bare Cu(110), ordered monolayer of the amine C10H6F17N (R-NH2 → RNH2*, R = 1H,1H,2H,2H-perfluorodecyl), 2.79 molecules per nm², 1 per cell by optB88-vdW on rev-vdW-DF2 geometries (remark: this kind of calculation missed its lab check; such changes were mostly too negative; noisy by about 0.05 eV; a thicker slab binds a little more weakly) -> change in work function after coating (Δφ) -1.02 eV
gaseous SnMe3(NiPr2), name: (diisopropylamido)trimethyltin by ωB97X-D3(BJ) -> center-to-ligand Sn-C separation 2.139 Å, r(Sn-N) 2.027 Å, smallest carbon–tin–carbon angle 109 °, widest angle at tin between two Sn–C bonds 110 °, smallest ∠(C–Sn–N) 105 °, maximum C-Sn-N angle 112 °
amorphous oxide of In and Zn in the atomic ratio 1:3, In atom (bonded to 5 O; to 6 O without the defect; 2.38 Å from the defect) at an O vacancy holding one H (charge +1; as H on metal; the missing O was bonded to 1 In and 3 Zn; nearest metals Zn at 2.0 Å, Zn at 2.1 Å, In at 2.4 Å, Zn at 2.8 Å and Zn at 3.4 Å) by HSE06 on r2SCAN geometries (remark: such values missed their lab check, which had only other elements; a learned potential made the glass) -> nuclear quadrupole interaction constant C_Q(¹¹⁵In) -346 MHz
Zn4SeS3 [P-43m], Al on Zn's site, an ordered alloy by r2SCAN with HSE06 band edges (remark: this method missed its lab check) -> most positive stable charge 1 e, lowest thermodynamically stable charge state 0.00 e
diamond cubic Si [Fd-3m], N on Si's site next to Sn on Si's site, net spin 0 μB at charge +1 and 1 μB at charge 0 by HISS (remark: such barriers missed their lab check, and real ones can be far lower) -> classical hole capture barrier at charge 0 from the configuration coordinate diagram 0.67 eV, Marcus activation energy for hole capture by the defect in charge state 0 0.23 eV
wurtzite aluminium nitride, C–Ge defect pair (CN–GeAl), charge -1, spin 1/2, about Cs symmetry, nucleus: Ge with 1 C at 1.91 Å and 3 N at 2.02 to 2.05 Å, part of the defect and with the most spin by PBEsol on HSE06 geometries (remark: this charge is never the stable one; the isotropic part lacks core polarization) -> a_iso(⁷³Ge) -437 MHz, ⁷³Ge axial hyperfine parameter b (defined by A∥ = a + 2b) -7.38 MHz
amorphous Si3N4 slab bearing 4.3 NH2 and 4.3 NH per square nanometer of surface, etch step (*N)SiF3 + HCl(g) → *NH + SiClF3(g) (HCl breaking the last Si-N back bond; once the site has reacted with 2 HF), initial coordination shell of the reacting Si: 3 F at 1.57, 1.58 and 1.59 Å plus 1 N at 1.68 Å, scissile bond 1.68 Å, supercell area 1.16 nm² by HSE06-D3(BJ)//r2SCAN+rVV10 (remark: r2SCAN+rVV10 missed its lab check on barriers; a higher saddle may lie on the way; its edge-sharing tetrahedra may be unusually reactive; one patch of a glass that a learned potential made; one site of one small amorphous model; the reference surface relaxed to a lower form; the surface is metastable, as it has a lower form) -> transition state energy E_TS referenced to the free reactants 2.19 eV, reverse activation energy relative to the adsorbed products 2.25 eV
a-HfO2 on a-In3GaZn2O8, O atom (bonded to 1 H at 1.01 Å, 2 Hf at 2.27 to 2.33 Å and 1 In at 2.36 Å; bonded to the added H; 0.5 Å into the amorphous HfO2 from the interface) at an O vacancy with added 2 H (charge +4; at the interface) in a stack by HSE06 ΔSCF (remark: atoms' shifts narrowly missed their lab check; one small model of the interface; includes a wider rearrangement of the stack; the passivant doesn't stay bonded at the defect) -> O 1s binding energy shift relative to the average inside the defect-free amorphous HfO2 1.90 eV
parallel-stacked bilayer GaSe (AbbA AbbA), out-of-plane pressure of 8 GPa, stacking labeled bottom to top, anions in uppercase by HSE06-D3(BJ) on r2SCAN+rVV10 geometries (remark: not checked against measurements; sensitive to the layer spacing, which this method didn't relax) -> ΔE/ΔH relative to the AbbA BccB stacking 500.84 meV per unit cell
low quartz (silicon(IV) oxide), Ga–Li defect pair (Ga_Si–Li_i), charge -1, spin 1/2, about C1 symmetry, nucleus: Li with 4 O at 1.80 to 2.05 Å and 1 Si at 2.63 Å, part of the defect, 2.74 Å from the atom with the most spin by DD-PBE0 on HSE06 geometries (remark: this charge is never the stable one) -> ⁷Li isotropic hyperfine coupling constant 1.18 MHz, lithium-7 axial hyperfine parameter (A∥ − a_iso)/2 0.93 MHz, ⁷Li quadrupole coupling constant (QCC) -0.22 MHz, Voronoi spin population of the atom 0.004 electrons
ligand-loss step in which adsorbed Cu(CH3CH(CH3)NC(CH2)NCH(CH3)CH3) sheds its CH3CH(CH3)NC(CH2)NCH(CH3)CH3 ligand, which stays adsorbed, leaving Cu*, on η2-CuAl(001) terminated by both Al and Cu (axes b < c < a) by rev-vdW-DF2 -> length of the breaking Cu-N bond in the transition state 2.70 Å, imaginary frequency of the transition state (magnitude, rigid slab) 57 cm⁻¹, Q_ads^TS (Bader, net) -1.82 e, ZPE difference between transition state and initial state -0.04 eV
zinc-blende gallium monophosphide, Nb-on-Ga substitution (NbGa), spin-polarized, total moment 1 μB at charge state +1 and 2 μB at charge state 0 by HISS (remark: such values missed their lab check) -> Franck–Condon energy E_FC in final charge state +1, from the ground-state geometry of initial charge state 0 0.14 eV, electron–phonon coupling strength (Huang–Rhys factor) in charge state +1, from the geometry of charge state 0 4.9, effective phonon energy ħΩ in charge state +1, along the +1/0 configuration coordinate 26 meV, Franck–Condon energy E_FC in final charge state 0, from the ground-state geometry of initial charge state +1 0.14 eV, electron–phonon coupling strength (Huang–Rhys factor) in charge state 0, from the geometry of charge state +1 4.8, effective phonon energy ħΩ in charge state 0, along the +1/0 configuration coordinate 27 meV